Computed values

r²SCAN+rVV10 run on clean Si(001)-2×1, band of the umbrella of CH3 bonded to Ge (one mode per cell) at the reacting site after the step GeH3CH3(g) → GeH2CH3* + H* (at the two atoms of one dimer (bare Si and bare Si)), 2.4 nm² cell (remark: not checked against measurements; the product may have lower forms) finished: surface-normal component of the infrared intensity per cell = 0.0 km/mol
DFT (PBEsol) run on OH-terminated amorphous SiO₂ (4.1 OH nm⁻²), band of the symmetric Mo-Cl stretch of Cl bonded to Mo (one mode per cell) at the reacting site after the step O-H* + O-MoOCl3* → (O)2MoOCl2* + HCl (earlier: MoOCl4 binds at O-H and loses Cl as HCl), 1.5 nm² supercell (remark: not checked against measurements; one small patch, and a learned potential made the glass; another conformer than in r2SCAN+rVV10; the product may have lower forms; less sure, as it couples to atoms that were held) finished: surface-normal component of the infrared intensity per cell = 8.2 km/mol
DFT (PBEsol) run on hydroxylated (1̄11) face of monoclinic-phase HfO₂ with singly coordinated OH at 2.3 nm⁻² and bridging OH at 2.3 nm⁻², band of the symmetric C-H stretch of CH2 bonded to C and Ga (one mode per cell) at the reacting site after the step O-H* + GaEt3 → O-GaEt2* + C2H6, 1.3 nm² supercell (remark: not checked against measurements; the product may have lower forms; rough, from few k-points) finished: IR intensity per cell summed over both in-plane directions = 28 km/mol
r²SCAN+rVV10 run on Ru(0001), with a quarter layer of O in hcp hollows (2×2), band of the Hf-O stretch of O bonded to Hf and two Ru (one mode per cell) at the reacting site after the step HfCl4 → HfCl3* + Cl*, 1.0 nm² cell (remark: not checked against measurements; the product may have lower forms) finished: surface-normal component of the infrared intensity per cell = 8.8 km/mol
rev-vdW-DF2 run on OH-terminated amorphous InGaZnO₄ (6.9 OH nm⁻²), band of the bend of OH bonded to Ga (the higher in wavenumber of 2 such; one mode per cell) at the reacting site before the step O-H* + O-ZnEt* → (O)2Zn* + C2H6 (earlier: ZnEt2 binds at O-H and loses Et as C2H6), 1.2 nm² supercell (remark: not checked against measurements; one small patch, and a learned potential made the glass) finished: surface-normal component of the infrared intensity per cell = 8.8 km/mol
r²SCAN+rVV10 run on AlN(10-10), with one NH2 on each top Al and one H on each top N, band of the symmetric N-H stretch of weakly hydrogen-bonded NH2 bonded to Al (2 modes per cell) at the reacting site after the step N-H* + N-Hf(NH2)3* → (N)2Hf(NH2)2* + NH3 (earlier: HfCl4 binds at N-H and loses Cl as HCl, then NH3 replaces the grafted group's Cl with NH2, releasing HCl (three times)), 0.9 nm² cell (remark: not checked against measurements; the product may have lower forms) finished: surface-normal component of the infrared intensity per cell = 0.0 km/mol
rev-vdW-DF2 run on β-Si3N4(0001) with 6.0 OH and 6.0 NH per nm², band of the antisymmetric Hf-N stretch of N bonded to two C and Hf (mixed with the rock of CH3 bonded to N; symmetric N-C stretch of CH3 bonded to N; 2 modes per cell) at the reacting site after the step O-H* + Hf(NMe2)4 → O-Hf(NMe2)3* + HNMe2, 1.5 nm² cell (remark: not checked against measurements; the product may have lower forms) finished: surface-normal component of the infrared intensity per cell = 0.4 km/mol
rev-vdW-DF2 run on clean Mo(110), band of the rock of CH3 bonded to C (mixed with the twist of CH2 bonded to C and S; the higher in wavenumber of 2 such; one mode per cell) at the reacting site after the step EtSH → SEt* + H* (EtSH dissociates at a bond to H), 1.1 nm² supercell (remark: not checked against measurements; the product may have lower forms) finished: surface-normal component of the infrared intensity per cell = 0.2 km/mol